Computed values

According to rSCAN, SiGe7 (Cm) (at 4 GPa) has a calculated band gap of 0.4 eV.